Relaxed structures from a DFT study of interstitial H near the interface of amorphous SiO2 on β-Ga2O3(010)

They can include metastable forms and reference structures, such as a clean host or a free molecule. Learned potentials proposed many of the starting structures, and made any amorphous part.

A periodic cell (Ga128HO352Si80, net moment 1 μB), relaxed in HSE06:
561
Lattice="9.5114 11.2917 0 -14.9839 11.2917 0 0 0 24.9266" pbc="T T T"
O 1.216 3.107 0.118
O -1.521 14.399 0.116
O -2.305 2.742 0.44
O -3.492 5.14 0.352
O -5.042 14.033 0.44
O -6.229 16.431 0.352
Ga -5.52 5.101 0.533
Ga -2.476 6.747 0.49
O -4.632 10.508 0.524
O 7.617 10.509 0.524
Ga -8.257 16.393 0.534
Ga -5.213 18.039 0.491
Ga 0.222 4.546 0.574
Ga -2.515 15.838 0.573
Ga -10.871 12.199 0.682
Ga 1.376 12.198 0.681
O -7.645 7.04 0.787
O 4.604 7.041 0.788
O -3.845 8.082 0.781
O -8.243 9.623 0.807
O 4.004 9.623 0.807
O -8.868 12.655 0.83
O 3.38 12.654 0.829
O -9.73 15.47 0.786
O 2.518 15.47 0.785
O -6.581 19.374 0.783
O 1.13 6.1 0.898
O -1.607 17.391 0.897
O 0.498 8.78 0.972
Ga -6.664 10.399 0.994
Ga 5.584 10.399 0.994
Ga -14.405 11.237 1.018
Ga -2.157 11.237 1.018
O -12.765 11.967 1.027
O -0.518 11.966 1.027
O -2.238 20.072 0.973
Ga 2.886 6.419 1.22
Ga 0.15 17.71 1.22
O -1.509 6.821 2.059
O -4.246 18.112 2.061
O -0.716 4.142 2.172
Ga 0.41 7.455 2.216
Ga -9.331 9.557 2.228
Ga 2.917 9.557 2.228
O -2.24 9.809 2.195
O -3.452 15.433 2.172
Ga -2.326 18.746 2.216
O -4.976 21.101 2.195
O 0.007 1.196 2.32
O -5.323 5.907 2.278
O -2.73 12.487 2.319
Ga -10.526 15.131 2.311
Ga 1.721 15.131 2.31
O -8.059 17.199 2.279
Ga -2.493 3.422 2.393
Ga -6.582 7.226 2.398
Ga 5.666 7.226 2.4
O -5.907 8.949 2.365
O 6.34 8.95 2.365
O -10.454 10.963 2.361
O 1.793 10.963 2.361
Ga -7.887 12.846 2.409
Ga 4.36 12.846 2.409
O -11.201 13.424 2.376
O 1.047 13.424 2.375
O -7.142 14.532 2.382
O 5.105 14.532 2.382
Ga -5.229 14.714 2.393
O 3.169 5.152 2.513
O -9.813 7.73 2.498
O 2.434 7.731 2.498
Ga -3.98 9.093 2.493
O -6.624 11.502 2.51
O 5.624 11.502 2.51
Ga -13.093 13.068 2.479
Ga -0.845 13.068 2.479
O 0.432 16.443 2.512
Ga -6.716 20.386 2.493
Ga 0.281 4.317 3.741
O -3.001 4.836 3.737
Ga -2.367 6.58 3.71
Ga -1.085 9.946 3.71
Ga -2.455 15.608 3.74
O -5.737 16.128 3.738
Ga -5.104 17.872 3.711
Ga -3.821 21.238 3.711
Ga -1.012 0.904 3.79
O -2.219 2.277 3.83
O 1.532 2.984 3.849
Ga -5.007 4.587 3.759
O 0.871 6.069 3.84
O 0.03 8.511 3.785
O -8.285 9.653 3.839
O 3.963 9.653 3.84
Ga -3.748 12.196 3.79
O -4.956 13.569 3.83
O -1.204 14.275 3.849
Ga -7.743 15.879 3.76
O -1.865 17.36 3.839
O -2.706 19.803 3.785
O -7.517 6.949 3.926
O 4.731 6.949 3.927
O -3.638 7.902 3.858
Ga -6.466 10.227 3.943
Ga 5.782 10.228 3.943
O -4.423 10.453 3.871
O 7.825 10.453 3.872
O -12.705 11.7 3.896
O -0.457 11.7 3.896
Ga -10.675 11.982 3.888
Ga 1.572 11.982 3.887
O -8.862 12.617 3.929
O 3.385 12.616 3.928
O -9.566 15.296 3.893
O 2.681 15.296 3.892
O -6.374 19.194 3.858
Ga 2.876 6.343 4.01
Ga 0.139 17.634 4.009
O -0.044 1.1 5.347
O -0.692 4.06 5.284
O -5.231 5.713 5.343
O -1.456 6.737 5.301
Ga 0.369 7.363 5.35
O -2.05 9.723 5.301
O -2.78 12.391 5.347
O -7.222 14.495 5.349
O 5.025 14.495 5.349
O -3.428 15.351 5.283
O -7.967 17.005 5.344
O -4.193 18.028 5.302
Ga -2.368 18.655 5.35
O -4.786 21.015 5.301
Ga -2.523 3.453 5.354
Ga -6.467 7.062 5.438
Ga 5.781 7.062 5.439
O -9.895 7.638 5.41
O 2.353 7.638 5.41
O -5.897 8.848 5.375
O 6.351 8.849 5.375
Ga -3.89 9.113 5.387
Ga -9.268 9.4 5.359
Ga 2.98 9.4 5.359
O -10.504 10.752 5.4
O 1.744 10.752 5.399
Ga -7.848 12.752 5.444
Ga 4.4 12.752 5.444
Ga -13.197 13.008 5.352
Ga -0.949 13.008 5.351
O -11.217 13.285 5.382
O 1.031 13.285 5.382
Ga -5.259 14.745 5.354
Ga 1.665 15.05 5.421
Ga -10.582 15.05 5.422
Ga -6.626 20.405 5.387
O 3.16 5.121 5.454
O -6.648 11.366 5.458
O 5.599 11.366 5.458
O 0.423 16.412 5.453
O -2.271 2.206 6.811
O 1.544 2.883 6.832
Ga 0.326 4.248 6.8
O -3.017 4.732 6.812
Ga -2.467 6.507 6.83
O -3.664 7.896 6.836
O -5.007 13.497 6.811
O -1.192 14.175 6.832
Ga -2.411 15.54 6.799
O -5.753 16.024 6.812
Ga -5.203 17.799 6.83
O -6.4 19.188 6.836
Ga -1.046 0.86 6.862
Ga -5.019 4.494 6.857
O 0.902 6.001 6.888
O 0.118 8.48 6.904
O -8.293 9.556 6.917
O 3.954 9.556 6.917
Ga -1.057 9.877 6.854
Ga -6.442 10.124 6.914
Ga 5.806 10.125 6.914
O -4.411 10.4 6.879
O 7.837 10.401 6.88
O -12.688 11.653 6.896
O -0.441 11.652 6.896
Ga -10.714 11.909 6.925
Ga 1.533 11.908 6.924
Ga -3.783 12.151 6.862
O -8.898 12.499 6.931
O 3.349 12.499 6.931
Ga -7.754 15.786 6.858
O -1.834 17.293 6.887
O -2.618 19.772 6.904
Ga -3.793 21.169 6.854
Ga 2.919 6.272 6.981
O -7.463 6.857 6.963
O 4.785 6.857 6.963
O -9.603 15.211 6.975
O 2.644 15.211 6.974
Ga 0.183 17.564 6.98
Ga -2.499 3.329 8.318
O -0.67 3.954 8.306
Ga -3.911 9.079 8.345
Ga -13.202 12.975 8.292
Ga -0.955 12.975 8.291
O -7.238 14.372 8.322
O 5.009 14.372 8.322
Ga -5.235 14.621 8.318
O -3.406 15.245 8.305
Ga -6.647 20.372 8.345
O -0.014 0.983 8.38
O -5.146 5.675 8.381
O -1.495 6.633 8.391
Ga 0.353 7.234 8.429
O -9.902 7.583 8.42
O 2.346 7.583 8.42
O -5.921 8.813 8.397
O 6.326 8.814 8.397
O -2.056 9.629 8.386
O -6.685 11.325 8.422
O 5.562 11.326 8.422
O -2.751 12.274 8.38
O -7.881 16.966 8.382
O -4.231 17.925 8.39
Ga -2.383 18.526 8.429
O -4.792 20.922 8.386
O 3.151 5.074 8.467
Ga -6.421 6.999 8.502
Ga 5.828 6.999 8.502
Ga -9.3 9.348 8.454
Ga 2.948 9.348 8.454
O -10.517 10.73 8.483
O 1.73 10.729 8.483
Ga -7.934 12.662 8.483
Ga 4.313 12.662 8.483
O -11.227 13.275 8.47
O 1.02 13.275 8.47
O 0.414 16.366 8.466
Ga -10.538 15.064 8.606
Ga 1.709 15.064 8.605
O -2.923 4.558 9.747
O -5.658 15.85 9.747
O -2.146 2.091 9.825
O 1.434 2.748 9.813
Ga 0.281 4.167 9.841
O -3.731 7.795 9.758
O -4.882 13.382 9.824
O -1.303 14.04 9.813
Ga -2.455 15.458 9.841
O -6.467 19.087 9.758
Ga -4.877 4.354 9.87
O 0.893 5.885 9.923
Ga -2.537 6.381 9.886
Ga -1.081 9.693 9.946
Ga -6.458 10.13 9.86
Ga 5.79 10.131 9.86
O -4.435 10.352 9.861
O 7.813 10.353 9.861
Ga -3.713 12.024 9.933
Ga 8.534 12.024 9.933
Ga -7.612 15.646 9.871
O -1.844 17.176 9.923
Ga -5.273 17.673 9.886
Ga -3.817 20.985 9.946
Ga 2.892 6.279 9.974
O -7.46 6.87 9.992
O 4.789 6.87 9.993
O -0.064 8.214 10.02
O -8.312 9.593 9.978
O 3.936 9.593 9.978
O -12.712 11.465 9.973
O -0.464 11.465 9.973
Ga -10.787 11.973 9.97
Ga 1.46 11.973 9.97
O -8.967 12.487 10.006
O 3.28 12.487 10.006
Ga 0.155 17.571 9.973
O -2.801 19.506 10.019
O -9.455 15.399 10.067
O 2.791 15.398 10.066
O -7.116 14.373 11.217
O 5.13 14.373 11.216
Ga -2.514 3.177 11.298
O 3.494 5.042 11.337
O -9.868 7.539 11.322
O 2.381 7.539 11.323
Ga -4.122 8.74 11.3
Ga -13.22 12.911 11.263
Ga -0.973 12.91 11.262
Ga -5.25 14.467 11.298
O 0.756 16.333 11.336
Ga -6.858 20.032 11.3
O -0.644 3.805 11.424
Ga -6.939 5.732 11.359
O -5.008 5.703 11.385
O -2.35 9.573 11.387
O -11.383 13.149 11.409
O 0.864 13.148 11.408
O -3.38 15.097 11.424
Ga -9.673 17.024 11.36
O -7.741 16.994 11.387
O -5.087 20.866 11.386
O -5.937 9.161 11.5
O 6.311 9.161 11.5
O -6.835 11.407 11.483
O 5.413 11.408 11.485
O 0.059 0.807 11.59
Ga 0.587 7.141 11.645
Ga -9.185 9.191 11.583
Ga 3.063 9.192 11.583
O -2.677 12.097 11.591
Ga -8.001 12.842 11.557
Ga 4.247 12.842 11.557
Ga -2.151 18.432 11.644
O -2.396 6.158 11.691
O -5.13 17.452 11.69
O -10.639 10.355 11.824
O 1.609 10.355 11.824
Ga -11.535 14.789 12.19
Ga 0.712 14.788 12.189
O 1.642 3.139 12.545
Si -3.831 6.23 12.47
Si -2.258 10.754 12.493
O -1.095 14.43 12.544
Si -6.564 17.524 12.472
Si -4.994 22.047 12.493
Si -6.689 10.17 12.571
Si 5.559 10.17 12.572
O -0.061 8.476 12.713
O -2.798 19.768 12.713
Si 0.3 4.112 12.774
O 0.602 5.658 12.758
O -4.117 7.758 12.826
Si -2.436 15.404 12.774
O -2.134 16.95 12.757
O -6.851 19.051 12.826
O -2.424 2.311 12.896
O -12.963 11.05 12.867
O -0.715 11.048 12.868
O -5.159 13.601 12.896
O -8.089 9.546 12.975
O 4.159 9.546 12.975
Si -11.718 9.923 12.984
Si 0.531 9.923 12.985
O -9.07 12.846 12.986
O 3.176 12.846 12.985
O -7.155 6.247 13.118
O 5.095 6.248 13.119
O -3.218 10.433 13.703
O -10.384 15.038 13.726
O 1.862 15.037 13.726
O -5.953 21.726 13.704
O -3.746 5.285 13.769
O -5.815 10.654 13.812
O 6.434 10.652 13.814
O -6.474 16.58 13.772
O -0.382 3.459 14.077
O -3.118 14.75 14.077
Si -9.243 13.835 14.196
Si 3.002 13.834 14.197
Si -1.719 2.561 14.304
Si -4.454 13.851 14.304
Si -10.43 16.68 14.323
Si 1.814 16.679 14.322
O -11.216 9.97 14.519
O 1.034 9.971 14.519
O -7.895 14.575 14.578
O 4.349 14.571 14.583
Si -4.466 10.876 14.656
Si 7.783 10.877 14.657
O 3.009 5.535 14.807
O 0.269 16.825 14.805
O -1.449 1.125 15.023
Si -3.953 4.264 14.992
O -4.184 12.416 15.023
Si -6.686 15.557 14.992
O -2.648 3.404 15.312
O -5.383 14.694 15.312
H -1.972 7.43 15.549
O -9.891 13.101 15.451
O 2.351 13.099 15.45
O -6.721 5.442 15.575
O 1.29 7.486 15.604
O -9.452 16.736 15.575
O -1.453 18.775 15.602
Si -11.019 9.1 15.862
Si 1.235 9.102 15.863
O -4.576 9.932 15.942
O 7.677 9.933 15.944
Si 2.334 6.323 16.07
Si -0.407 17.613 16.068
O -4.307 5.008 16.371
O -5.213 7.419 16.425
O -7.04 16.298 16.372
O -7.94 18.711 16.425
O -9.612 9.548 16.509
O 2.644 9.549 16.507
O -7.09 9.244 16.56
O 5.165 9.243 16.562
Si -5.617 5.892 16.663
O -8.661 7.103 16.736
O 3.592 7.104 16.739
Si -8.348 17.185 16.663
Si -5.527 8.946 16.792
Si 6.728 8.945 16.794
O -12.137 9.461 16.973
O 0.121 9.465 16.976
Si -10.336 13.292 16.976
Si 1.91 13.29 16.977
O 1.646 5.26 17.107
O -11.856 12.766 17.062
O 0.391 12.761 17.064
O -1.094 16.551 17.106
Si -8.45 8.655 17.167
Si 3.803 8.656 17.168
O -10.261 14.85 17.416
O 1.983 14.847 17.416
O -9.387 12.461 17.986
O 2.862 12.461 17.985
O -6.133 5.592 18.17
O -8.865 16.885 18.171
O 0.824 1.861 18.306
O -1.913 13.151 18.304
O -1.7 2.101 18.379
O -5.31 9.121 18.362
O 6.946 9.118 18.364
O -4.436 13.396 18.379
O -3.443 10.937 18.472
O 8.809 10.936 18.476
Si -12.638 12.673 18.47
Si -0.392 12.67 18.471
O -6.985 13.27 18.53
O 5.262 13.272 18.53
Si 1.11 5.459 18.648
Si -12.284 9.664 18.574
Si -0.032 9.664 18.577
Si -1.63 16.749 18.648
O -0.499 5.371 18.744
Si -9.691 15.619 18.738
Si 2.553 15.617 18.738
O -3.239 16.66 18.742
O -8.552 8.634 18.787
O 3.699 8.637 18.788
Si -0.492 1.188 18.919
Si -3.23 12.48 18.917
O 1.613 6.949 18.967
O -1.191 8.65 19.025
O -12.704 11.159 18.966
O -0.458 11.157 18.971
O -1.128 18.238 18.967
O -3.932 19.945 19.026
Si -2.957 2.648 19.223
Si -8.445 13.022 19.18
Si 3.803 13.022 19.179
Si -5.694 13.939 19.224
O -2.824 4.25 19.322
O -5.565 15.542 19.324
O -10.935 9.426 19.429
O 1.316 9.428 19.433
Si -4.406 9.965 19.36
Si 7.845 9.965 19.363
O -11.865 13.611 19.522
O 0.381 13.61 19.523
Si -9.891 8.211 19.605
Si 2.361 8.213 19.606
O -8.875 14.529 19.611
O 3.37 14.529 19.611
O -10.866 16.084 19.732
O 1.378 16.083 19.732
O 1.629 4.43 19.795
O -1.11 15.719 19.794
Si -1.671 5.248 19.854
Si -4.41 16.539 19.854
O -2.413 6.642 20.1
O -5.151 17.934 20.099
Si -2.136 8.208 20.236
O -3.553 8.938 20.233
Si -4.873 19.5 20.239
O -6.289 20.232 20.242
Si 3.007 3.74 20.299
Si 0.268 15.031 20.299
O -5.317 10.831 20.366
O 6.931 10.833 20.365
O -8.525 12.008 20.42
O 3.723 12.008 20.42
O -0.556 1.151 20.554
O -3.293 12.441 20.552
O -5.68 13.401 20.752
O 6.567 13.402 20.751
O -9.583 7.841 21.128
O 2.669 7.841 21.129
Si -4.781 12.132 21.196
Si 7.466 12.133 21.196
O -0.989 4.837 21.28
O -3.728 16.128 21.279
O -1.445 8.603 21.637
O -4.178 19.891 21.639
Si -9.227 11.678 21.847
Si 3.021 11.678 21.846
O -10.742 12.221 21.834
O 1.506 12.222 21.834
O -11.759 14.689 21.864
O 0.486 14.689 21.864
O -9.012 10.113 22.173
O 3.236 10.114 22.173
Si -9.375 8.586 22.539
Si 2.873 8.587 22.54
Si -1.135 4.213 22.745
O -4.888 11.874 22.736
O 7.359 11.875 22.736
Si -3.872 15.503 22.744
O -0.256 2.863 22.838
Si -11.548 13.298 22.767
Si 0.699 13.298 22.766
O -2.994 14.153 22.837
O -2.718 3.848 22.946
O -5.456 15.138 22.946
O -8.438 12.52 22.972
O 3.811 12.521 22.972
O -13.071 12.74 22.965
O -0.824 12.739 22.964
O -8.152 7.739 23.234
O 4.096 7.74 23.236
Si -1.876 8.72 23.172
Si -4.611 20.011 23.173
O -10.706 8.434 23.444
O 1.542 8.435 23.442
O -3.416 9.312 23.367
O -6.151 20.603 23.368
Si 0.765 2.111 23.845
O -1.908 7.277 23.835
Si -1.972 13.402 23.843
O -4.643 18.569 23.838
O -0.844 9.708 23.92
O -3.58 21 23.921
O -5.871 6.256 24.049
O -0.826 5.02 24.109
O -3.563 16.31 24.108
O -8.607 17.549 24.05
Si -6.942 7.424 24.224
Si 5.306 7.425 24.225
O -10.91 13.495 24.203
O 1.337 13.495 24.203
O -6.01 8.797 24.285
O 6.238 8.798 24.286
Si -3.232 3.746 24.446
Si -7.964 12.881 24.426
Si 4.284 12.881 24.425
O -7.481 14.456 24.397
O 4.767 14.456 24.397
Si -5.969 15.037 24.447
O -0.146 0.887 24.513
Si -11.538 9.435 24.463
Si 0.709 9.435 24.462
O -10.702 10.774 24.477
O 1.545 10.774 24.476
O -2.883 12.178 24.513
Ga -4.78 12.259 24.464
Ga 7.469 12.259 24.464
Si -4.44 9.109 24.57
Si -7.175 20.401 24.57
O -6.641 11.965 24.779
O 5.607 11.965 24.779
